r2SCAN on HSE06 geometries gives a manganese–arsenic defect pair (Mn_Ga–As_N) in GaN (charge +1, spin 3/2, about Cs symmetry, nucleus: Ga with 4 N at 1.93 to 1.95 Å, 3.29 Å from the atom with the most spin, mean of 2 alike) (remark: the isotropic part lacks core polarization; in a test radical the isotropic part was over 25% off the all-electron value) an isotropic ⁶⁹Ga hyperfine coupling a of 24.0 MHz and an axial ⁶⁹Ga hyperfine coupling b (A∥ = a + 2b) of 1.69 MHz.